Computed values

HISS run on Nb₂Ta₂C₃ (101̄1) in No. 166, 10.7 Å film (remark: doubtful: the cells may differ in a second way, such as a distortion that only some of them made, so their differences needn't come from the stated change) finished: WF = 4.53 eV
SevenNet-0 (machine-learned potential) run on RuBiAs in P21/c finished: cell volume per atom = 21.6 Å^3/atom
MS-B86bl run on Ga₂AgLa₂ in No. 127 finished: theoretical energy band gap = 0.00 eV
mBJ run on SiO₂ (silicon dioxide) in No. 182 finished: theoretical max. energy gap near EF = 9.000 eV, theoretical ε(lowest unoccupied) − ε(highest occupied) = 9.000 eV; vs measured: SiO2 (phase not stated): band gap = 9.0 eV (300 K)
DFT (r2SCAN) run on CaPd2Sb in Pnma, Sr substituting for Ca, 1 in 8 finished: energy of substitution = 0.00 eV
DFT (r2SCAN) run on Fe₃MoHf₂ in No. 166, neutral molybdenum-site vacancy (V_Mo), 24-atom cell (remark: not the ground state) finished: N(E) within ~0.4 eV of EF = 0.748 states/eV per atom, spin polarization around the Fermi energy = -6.35 %, total spin magnetic moment of the cell = 20.73 μB, max. atomic spin moment ms = 2.526 μB
DFT (PBEsol) run on Al₂ZnAu₂La (112̄0) in No. 164, 8.8 Å film finished: surface formation energy = 1.15 J m⁻²
DFT (PBEsol) run on SnGe₂Se₂Te in No. 36 finished: cell volume per atom = 26.4 Å^3/atom
PBEsol+SOC run on Cr3Co5 in Cmmm finished: theoretical energy band gap = 0.00 eV
DFT (PBEsol) run on K₃Cl₂I (112̄0) in No. 164, 4.6 Å film finished: surface formation energy = 0.19 J m⁻²
DFT (r2SCAN) run on Rb2PdO2 in Immm, N substituting for O, 1 in 14 finished: total spin magnetic moment of the cell = 1 μB, max. atomic spin moment ms = 0.533 μB
DFT (PBEsol) run on GeSe₂ (germanium diselenide) in No. 43 finished: cell volume per atom = 28.8 Å^3/atom
MEAM (force field) run on Al₄Ni₃Ti in No. 139 (remark: doubtful: it relaxed to a cell whose proportions differ from the given one's by over 8%) finished: elastic tensor component C44 = 100.9 GPa, Poisson's ratio (Hill) = 0.310, polycrystalline longitudinal elastic wave velocity vl = 6.769 km/s, transverse elastic wave velocity in the polycrystal = 3.555 km/s, Debye temperature (elastic) = 498.5 K
DFT (r2SCAN) run on AlIn₂PAs₂ (101̄0) in No. 164, 6.7 Å film finished: average distance from each atom to its closest neighbor = 2.598 Å, film thickness measured between the outermost atomic centers = 6.904 Å, minimum atomic pair distance r_min = 2.511 Å
DFT (r2SCAN) run on Al₂AgMn in No. 123 finished: N(E) within ~0.4 eV of EF = 0.349 states/eV per atom, spin polarization around the Fermi energy = -11.67 %, max. atomic spin moment ms = 3.131 μB
DFT (r2SCAN) run on PtAg3Zn4 in P4/mmm finished: cell parameter a = 2.925 Å, length of lattice vector c = 14.20 Å, mass density = 10.67 g/cm3, average distance from each atom to its closest neighbor = 2.706 Å, minimum atomic pair distance r_min = 2.645 Å
N12 run on NbTa₃K₄O₁₂ in No. 229, neutral oxygen-site vacancy (V_O) (next to 2 Ta), 40-atom cell finished: total spin magnetic moment of the cell = 0.060 μB, max. atomic spin moment ms = 0.005 μB
vdW-DF2 run on Mo₂TaB₂ in No. 127, aluminum-for-boron substitution (Al_B), 1 in 12 finished: N(E) within ~0.4 eV of EF = 0.451 states/eV per atom
hybrid DFT (HSE06) run on FeGe₂ (iron digermanide) in No. 140, nickel-for-iron substitution (Ni_Fe), 1 in 8 finished: N(E) within ~0.4 eV of EF = 0.290 states/eV per atom, spin polarization around the Fermi energy = 14.38 %, total spin magnetic moment of the cell = 16 μB, max. atomic spin moment ms = 2.817 μB
DFT (r2SCAN) run on kyanite (Al₂SiO₅), bismuth-for-silicon substitution (Bi_Si) (site 1 of 2), 1 in 4 finished: total spin magnetic moment of the cell = 1 μB, max. atomic spin moment ms = 0.247 μB
PBEsol+D3(BJ) run on Bi₂S₂Te in No. 166 finished: me* = 0.18 mₑ
hybrid DFT (HSE06) run on Al₃Zn₉Mo₂ in No. 164, neutral molybdenum-site vacancy (V_Mo), 42-atom cell, from the pure elements (remark: doubtful: it includes the strain energy of another functional's geometry) finished: defect formation energy = 3.03 eV
DFT (r2SCAN) run on WTa₄C₅ in No. 139 finished: cell volume per atom = 11.0 Å^3/atom
DFT (r2SCAN) run on Zn₂BaSb₂ (112̄0) in No. 164, 6.8 Å film finished: average distance from each atom to its closest neighbor = 2.809 Å, film thickness measured between the outermost atomic centers = 4.859 Å, minimum atomic pair distance r_min = 2.630 Å